Calculated properties

Ag2HgSnTeS3 in Cm, (110) surface by r2SCAN+rVV10 -> surface energy σ 0.4 J/m^2
Mo4Ru(11-20) slab in R-3m, no. 166 by DFT-r2SCAN -> surface energy σ 2.8 J/m^2